Computed values

hybrid DFT (HSE06) gives interstitial K near the interface of Si4O5N2 on Si(001) (0.3 Å into the Si from interface 2, bonded to 1 H + 2 N + 6 O at charge +1, bonded to 1 H + 2 N + 2 O + 2 Si at charge -1) (remark: one site in one model; one charge is only metastable; includes a wider rearrangement of the stack; its depth differs with its charge; this method missed its lab check) a (+1/-1) charge transition level above the a-Si₄O₅N₂ VBM of 4.35 eV and a thermodynamic transition level (+1/-1), energy below the conduction band minimum of amorphous Si₄O₅N₂ of 1.65 eV.